{"formula": "reconstructed hydroxylated tetragonal SrTiO₃(001) with SrO termination, μ2-OH bridging two Sr plus lattice OH, after adsorption of 0.8 HCl/nm²", "case": "reaction HCl(g) → HCl(surface, split or whole), cell area 1.21 nm²", "xc": "rev-vdW-DF2//r²SCAN+rVV10", "remark": "not checked against measurements; a rebuilt layer, which a real surface needn't reach", "mean reaction energy (from zero up to this coverage) [eV]": -1.91}
{"formula": "monoclinic ZrO₂", "sg": "No. 14", "case": "Hf–F complex (Hf(Zr)–F(O)), charge 0, spin 1/2, on the O site with 3 Zr at a mean 2.09 Å, about C1 symmetry, nucleus: Zr with 7 O at 2.04 to 2.28 Å, 3.37 Å from the atom with the most spin", "xc": "HSE06 hybrid DFT", "net spin on the atom (in its Voronoi cell) [electrons]": 0.046, "net s spin on the atom (in its PAW sphere) [electrons]": 0.003, "net d spin on the atom (in its PAW sphere) [electrons]": 0.032}
{"formula": "Sr- and Nb-codoped o-ZrO₂ (Pca2₁), Sr at 3.12% and Nb at 6.25% of the cation sublattice", "case": "cell and ions relaxed to zero stress, single Zr₂₉Nb₂SrO₆₄ SQS cell", "xc": "DFT (PBEsol)", "remark": "not checked against measurements", "lattice constant a [Å]": 5.265, "lattice constant b [Å]": 5.056, "lattice constant c [Å]": 5.080}
{"formula": "amorphous indium zinc oxide with an atomic In:Zn ratio of 1:3", "case": "O atom (of a hydroxyl; neighbours Zn at 1.94 Å (which has 4 O), In at 2.06 Å (6 O); H at 0.999 Å; 1.0 Å from the defect) at interstitial H (charge +1; as a hydroxyl; nearest metals Zn at 2.3 Å, Zn at 2.5 Å, In at 2.6 Å, In at 2.9 Å and Zn at 2.9 Å)", "xc": "r²SCAN with a full core hole", "remark": "such values missed their lab check; a learned potential made the glass; includes a lasting rearrangement of the glass", "shift of the onset of the O K-edge absorption (relative to the same atom without the defect) [eV]": 1.80, "shift of the centroid of the O K-edge absorption (relative to the same atom without the defect) [eV]": 1.02}
{"formula": "α-cristobalite SiO₂(101) surface with 4.9 single silanol groups per nm²", "case": "band of the Si-O stretch of OH bonded to Ga and Si (one mode per cell) at the reacting site before the step Ga-O-H* + HfCl4 → Ga-O-HfCl3* + HCl (earlier: GaMe3 binds at O-H and loses Me as CH4, then H2O replaces the grafted group's Me with OH, releasing CH4 (twice)), simulation cell of 1.6 nm²", "xc": "r²SCAN+rVV10", "mean length of the stretching bonds [Å]": 1.683, "Cartesian force constant between the bond's two atoms (along the bond) [eV/Å²]": 18.3, "share of the named motion in the band [%]": 80}
{"formula": "the reaction Si3H8* → SiH3SiH2* + SiH3* on Si-terminated tetragonal MoSi2(112) precovered with 4.0 N(CH3)2 per nm²", "case": "1.24 nm² cell", "xc": "harmonic transition-state theory on optB88-vdW//rev-vdW-DF2", "remark": "the same calculation in rev-vdW-DF2 missed its lab check on clean surfaces' barriers; an adsorbed state may be short-lived; only an estimate, as no saddle converged", "log10 of the backward rate constant in s⁻¹ (300 °C, per site at unit coverages)": -4.6}
{"formula": "NiCl₂ + Ga(CH₃)₃ → Ni(CH₃)Cl + Ga(CH₃)₂Cl (gas-phase ligand exchange)", "xc": "r²SCAN-D4//ωB97X-D3(BJ)", "remark": "not checked against measurements", "reaction enthalpy at 298 K [kJ/mol]": 13.9}
{"formula": "amorphous In-Ga-Zn-O (In:Ga:Zn = 3:2:1)", "case": "Ga atom (bonded to 5 O; to 4 O without the defect; 2.49 Å from the defect) at interstitial H (charge -1; as a hydroxyl; nearest metals Ga at 2.3 Å, In at 2.5 Å, Ga at 2.5 Å, In at 2.6 Å and In at 2.9 Å)", "xc": "HSE06 on r²SCAN geometries", "remark": "such values missed their lab check; a learned potential made the glass; metals trap two of the electrons, and in HSE06 such forms are almost never as stable as charge +1; includes a lasting rearrangement of the glass", "quadrupole coupling C_Q of ⁷¹Ga [MHz]": 27.9}